First-principles data

DFT-PBEsol gives WGaSe4 (C2/m) a shear modulus (Hill average) of 28.02 GPa, a Young's modulus (Hill average) of 73.64 GPa, a highest zone-centre vibration of the computed cell of 281.2 cm⁻¹, a Poisson's ratio (Hill average) of 0.314, a longitudinal speed of sound in a polycrystal of 3.718 km/s and a transverse speed of sound in a polycrystal of 1.936 km/s.

DFT-HSE06 predicts that ZrW2MoN2 (P4mm) has a density of states within about 0.2 eV of the Fermi level of 0.468 states/eV per atom.

DD-RSH-CAM gives Cu substituting for Mg in MgPtO3 (R3c) (1 in 8) (remark: doubtful) a calculated widest gap near the Fermi level of 2.957 eV.

MACE-MPA-0+D3(BJ) (machine-learned potential) gives a neutral S vacancy (site 3 of 4) in CdZn3S4 (Cm) (32-atom cell, from the pure elements) a formation energy of 4.17 eV.